DFT results

When the reaction SiH2Cl2(g) → SiH2Cl* + Cl* (dissociative adsorption) at two bonded surface atoms (bare Si and bare Si) on otherwise H-covered Si(110) (1.25 nm² cell) is calculated with rev-vdW-DF2//r2SCAN+rVV10 (remark: r2SCAN+rVV10 missed its lab check on barriers), the activation barrier (from the adsorbed state) is 0.09 eV, the transition-state energy (relative to the separated reactants) is -0.30 eV, the reverse barrier is 1.80 eV and the overall barrier (largest rise from any state to a later one) is 0.09 eV.
When the etch step (*O)2SiF2 + H2O(g) → (*O)SiF2(OH) + *OH (H2O breaking the Si-O back bond; once the site has reacted with 1 HF) on α-cristobalite SiO2(101) with 4.9 single silanols per nm² (1.63 nm² cell) is calculated with rev-vdW-DF2//r2SCAN+rVV10 (remark: r2SCAN+rVV10 missed its lab check on barriers; a higher saddle may lie on the way), the activation barrier (from the adsorbed state) is 1.32 eV, the transition-state energy (relative to the separated reactants) is 0.65 eV and the reverse barrier is 0.79 eV.